When tetragonal Be2SSe (I-42d, no. 122) is calculated with PBEsol, the C13 is 59.36 GPa, the C33 is 144.5 GPa, the C44 is 74.71 GPa, the Hill-averaged Poisson ratio is 0.223, the isotropic aggregate VP is 6.950 km/s and the transverse wave speed cT in a polycrystalline solid is 4.150 km/s. When rhombohedral BaPdSn2 (R-3m, no. 166) is calculated with PBEsol, the C13 is 36.31 GPa, the C33 is 64.52 GPa, the C44 is 34.53 GPa, the Drude plasma energy ħω_p averaged over directions is 4.115 eV, the basal-plane Drude plasma energy ħω_p is 4.559 eV and the Drude plasma frequency for light polarized along c is 3.039 eV. When tetragonal Pd2AgZn (P4/mmm, no. 123) is calculated with PBEsol, the C13 is 149.1 GPa, the C33 is 180.6 GPa, the C44 is 88.02 GPa, the Hill-averaged Poisson ratio is 0.356, the isotropic aggregate VP is 4.549 km/s and the transverse wave speed cT in a polycrystalline solid is 2.151 km/s. We ran BEEF-vdW on tetragonal CoIn2 (P4/mmm, no. 123) and found that its C13 is 48.53 GPa, its C33 is 182.3 GPa, its C44 is 32.17 GPa, its Hill-averaged Poisson ratio is 0.276, its isotropic aggregate VP is 4.182 km/s and its transverse wave speed cT in a polycrystalline solid is 2.326 km/s. When tetragonal PoGa2Se4 (I4/m, no. 87) is calculated with LDA, the C13 is 14.11 GPa, the C33 is 87.48 GPa, the C44 is 19.08 GPa, the Hill-averaged Poisson ratio is 0.177, the isotropic aggregate VP is 2.991 km/s and the transverse wave speed cT in a polycrystalline solid is 1.874 km/s. When trigonal LiInP (P-3m1, no. 164) is calculated with PBEsol, the C13 is 27.04 GPa, the C33 is 100.9 GPa, the C44 is 30.63 GPa, the Hill-averaged Poisson ratio is 0.233, the isotropic aggregate VP is 4.809 km/s and the transverse wave speed cT in a polycrystalline solid is 2.839 km/s. We ran HSE12 on PdAuIn2 (P-3m1) and found that its C13 is 67.02 GPa, its C33 is 187.3 GPa, its C44 is 29.35 GPa and its Hill-averaged Poisson ratio is 0.438. When trigonal Sr3SeTe2 (P-3m1, no. 164) is calculated with PBEsol, the C13 is 27.45 GPa, the C33 is 60.91 GPa, the C44 is 32.54 GPa, the Hill-averaged Poisson ratio is 0.243, the isotropic aggregate VP is 3.800 km/s and the transverse wave speed cT in a polycrystalline solid is 2.215 km/s. We ran r²SCAN on WC-type MoN and found that its C13 is 238.1 GPa, its C33 is 754.8 GPa, its C44 is 128.1 GPa, its Hill-averaged Poisson ratio is 0.290, its isotropic aggregate VP is 8.225 km/s and its transverse wave speed cT in a polycrystalline solid is 4.476 km/s. We ran HSE06 on hexagonal YAuP (P-6m2, no. 187) and found that its C13 is 62.72 GPa, its C33 is 140.6 GPa, its C44 is 57.61 GPa, its Hill-averaged Poisson ratio is 0.317, its isotropic aggregate VP is 4.424 km/s and its transverse wave speed cT in a polycrystalline solid is 2.288 km/s. When tetragonal Cs2MgCdAs2 (P-4m2, no. 115) is calculated with BEEF-vdW, the C13 is 9.14 GPa, the C33 is 16.46 GPa, the C44 is 9.15 GPa, the Hill-averaged Poisson ratio is 0.202, the isotropic aggregate VP is 2.668 km/s and the transverse wave speed cT in a polycrystalline solid is 1.631 km/s. When tetragonal W5Fe (P4/mmm, no. 123) is calculated with HSE06, the C13 is 181.7 GPa, the C33 is 472.3 GPa, the C44 is 123.8 GPa, the maximum site-projected spin moment is 3.120 μ_B, the Hill-averaged Poisson ratio is 0.289 and the isotropic aggregate VP is 5.181 km/s.